Simulation summary

When a N_O center (next to 1 Mo) in natrochalcite-type NaH3Co2Mo2O10 (1 out of 20) is calculated with r2SCAN+rVV10 (remark: doubtful), the calculated widest gap near the Fermi level is 0.670 eV.
When a V_Na[0] center in NaLaCoWO6 (P2_1/m) (40-atom supercell) is calculated with PBE0 (remark: doubtful), the calculated widest gap near the Fermi level is 1.679 eV.
When a Li_i[0] center in ordered ZnSe0.4Te0.6 (Imm2) (30-atom supercell) is calculated with HSE06 hybrid DFT, the calculated widest gap near the Fermi level is 1.847 eV and the calculated gap between filled and empty levels is 0.000 eV.
We ran r2SCAN+rVV10 on a Tl_In center in AgZnInSe3 (Cm) (1 out of 6) and found that its calculated widest gap near the Fermi level is 0.228 eV and its calculated gap between filled and empty levels is 0.228 eV.